Calculated properties

## Ga2AlN3 (P3m1), P3m1 atomic arrangement with 33% mixed pairs
PBEsol results
energy relative to the P3m1 order with 17% unlike pairs: 1.265 meV/atom